Simulation summary

compound	symmetry	case	functional	remark	result
SnCd3TeSe3	Fmm2	-	hybrid DFT (HSE06)	-	computed E<sub>gap</sub> 0.00 eV
Pd<sub>9</sub>Ti<sub>2</sub>V	P4/mmm, no. 123	-	DFT (r2SCAN)	-	a-axis lattice constant 3.891 Å; unit-cell parameter c 11.68 Å
(010)-oriented NbPtSi surface	Pnma, no. 62	t<sub>film</sub> = 5.7 Å	BEEF-vdW	-	work function Φ 4.76 eV
SrPtZn	P-6m2	(11-20) surface, 8.6 Å film	r2SCAN+rVV10	-	work function Φ 3.21 eV
Au<sub>3</sub>Bi<sub>3</sub>Sn	R-3, no. 148	-	HSE12s	-	computed E<sub>gap</sub> 0.00 eV
RhSeI	P21/m	-	SG4	doubtful	electron effective mass m* 0.34 mₑ
FInO<sub>3</sub>Se	P-1, no. 2	-	hybrid DFT (HSE06)	-	computed E<sub>gap</sub> 4.72 eV
(11-20)-oriented BaHfP<sub>2</sub> surface	R-3m, no. 166	t<sub>film</sub> = 7.8 Å	HSE12	-	computed min. direct gap 1.058 eV
AgMg<sub>2</sub>Y	-	film with its surfaces parallel to the (110) planes, ~7 Å thick, outermost Mg replaced by In	hybrid DFT (HSE06)	doubtful	work function Φ 3.82 eV
Hf<sub>2</sub>S<sub>10</sub>TiV<sub>2</sub>	P-3m1, no. 164	-	rVV10	-	mean density of states in a window of roughly ±0.4 eV centred on E<sub>F</sub> 0.400 states/eV per atom; spin polarization ratio near the Fermi energy 66.99 %; largest on-site spin moment 1.105 Bohr magnetons
NiGa2O4	I41/amd	Ti substituting for Ga, 1 in 8	DFT-PBEsol	-	substitution energy E<sub>sub</sub> -3.04 eV
AgCa<sub>2</sub>Cu<sub>3</sub>Sn<sub>4</sub>	C222, no. 21	Zr at the Ca position, 1 out of 6	SevenNet-0 (machine-learned potential)	-	substitution energy E<sub>sub</sub> 1.20 eV
Ga<sub>3</sub>Mg<sub>2</sub>Ni	Cmcm, no. 63	-	DFT (LDA)	-	mean density of states in a window of roughly ±0.4 eV centred on E<sub>F</sub> 0.341 states/eV per atom
In<sub>2</sub>MgRh<sub>3</sub>	P-3m1, no. 164	Pb at the In position, 1 out of 12	BLYP	doubtful: it includes the strain energy of another functional's geometry	substitution energy E<sub>sub</sub> 0.88 eV
rutile tin(IV) oxide	P4<sub>2</sub>/mnm, no. 136	Ge at the O position, Ge doping level: 25%	hybrid DFT (HSE06)	-	computed energy gap between occupied and unoccupied states 0.000 eV
Co<sub>7</sub>Ni<sub>2</sub>	P-31m, no. 162	neutral missing Co atom (next to 6 Co and 6 Ni), Ni-rich environment, 27 atoms per supercell	DFT (r2SCAN)	-	energy of formation 1.95 eV